Formula  Space group  Theory  Result
cubic molybdic anhydride  -  r2SCAN  average net Bader charge per Mo atom 2.97 e; average net Bader charge per O atom -0.99 e
titanium phosphide Ti2P  I4/mmm  r2SCAN  minimum titanium–phosphorus bond distance d_min 2.53 Å; minimum Ti–Ti interatomic distance 2.53 Å